According to B2GP-PLYP-D3(BJ)//ωB97X-D3(BJ), the gas-phase ion-pair formation e⁻ + Mo(MeCp)(CO) → Mo(MeCp)⁻ + CO⁺ + e⁻ (remark: not checked against measurements; a ground state's spin is unsure; spin-contaminated) has a thermochemical threshold E_th(0 K) of 15.71 eV.
According to CCSD(T)//ωB97X-D3(BJ), the gas-phase dissociative ionization e⁻ + hmds → (CH3)3SiN + SiMe3⁺ + 2 e⁻ (parent molecule: bis(trimethylsilyl)aminyl radical) (remark: not checked against measurements) has a thermochemical threshold E_th(0 K) of 10.66 eV.
At the PBE0-D3(BJ)//ωB97X-D3(BJ) level, the electron-induced dipolar dissociation of gaseous BHF into H⁻ and BF⁺ (remark: not checked against measurements) shows a thermochemical threshold E_th(0 K) of 12.50 eV.
At the r2SCAN-D4//ωB97X-D3(BJ) level, the electron-induced dipolar dissociation of gaseous WO2Br into Br⁻ and WO2⁺ (remark: not checked against measurements) shows a thermochemical threshold E_th(0 K) of 9.72 eV.
At the r2SCAN-D4//ωB97X-D3(BJ) level, the SbH⁻ + Br dissociation channel of electron attachment to an isolated SbHBr molecule (remark: not checked against measurements) shows a thermochemical threshold E_th(0 K) of 1.47 eV.
According to ωB97M-V//ωB97X-D3(BJ), dissociative electron ionisation of an isolated SbF3 molecule giving neutral SbF2, F⁺ and 2 outgoing electrons (remark: not checked against measurements) has a thermochemical threshold E_th(0 K) of 22.36 eV.
At the B2GP-PLYP-D3(BJ)//ωB97X-D3(BJ) level, dissociative electron ionisation of an isolated RhH(CO)4 molecule giving neutral Rh(CO)4, H⁺ and 2 outgoing electrons (remark: not checked against measurements) shows a thermochemical threshold E_th(0 K) of 16.44 eV.
According to PBE0-D3(BJ)//ωB97X-D3(BJ), the gas-phase ion-pair formation e⁻ + HfCpBr3 → HfCpBr2⁺ + Br⁻ + e⁻ (remark: not checked against measurements) has a thermochemical threshold E_th(0 K) of 7.73 eV.